| formula | space group | theory | vibrational free energy F_vib at T = 50 K [meV atom⁻¹] | vibrational free energy F_vib at T = 100 K [meV atom⁻¹] | vibrational free energy F_vib at T = 200 K [meV atom⁻¹] | vibrational free energy F_vib at T = 298 K [meV atom⁻¹] | vibrational free energy F_vib at T = 600 K [meV atom⁻¹] | vibrational free energy F_vib at T = 1000 K [meV atom⁻¹] |
|---|---|---|---|---|---|---|---|---|
| BiCrO4F | C2/m | r²SCAN | 63 | 60 | 45 | 22 | -85 | -282 |
| F12 O1 Tl2 Zr3 | R-3m, #166 | r²SCAN | 50 | 46 | 32 | 9 | -101 | -305 |
| Ba1 Ca4 Cu2 N4 | P4/ncc, #130 | r²SCAN | 49 | 46 | 33 | 10 | -98 | -298 |
| DyPS4 | I41/acd | r²SCAN | 46 | 43 | 27 | 2 | -114 | -326 |
| ordered Sn₀.₇₅Ge₀.₂₅ | P-4m2, #115 | r²SCAN | 24 | 18 | -8 | -44 | -200 | -467 |
| Mg12 Nd1 | I4/mmm, #139 | r²SCAN | 33 | 30 | 12 | -16 | -144 | -374 |
| pseudowollastonite-type BaGeO3 | C2/c | r²SCAN | 61 | 58 | 45 | 24 | -78 | -269 |
| Cu2 S1 Si1 Te3 Zn1 | Cm, #8 | r²SCAN | 30 | 25 | 3 | -30 | -172 | -421 |
| La2 Mn1 O6 Zn1 | P2₁/c, #14 | r²SCAN+U | 58 | 57 | 46 | 28 | -66 | -247 |
| At1 Cl3 | Cmc2₁, #36 | r²SCAN+rVV10 | 23 | 16 | -13 | -52 | -216 | -493 |
| Tl2MnF5·H2O | Cmcm | r²SCAN+U+rVV10 | 90 | 86 | 68 | 43 | -72 | -277 |
| IrSn2 | Fm-3m | r²SCAN | 22 | 16 | -9 | -45 | -202 | -469 |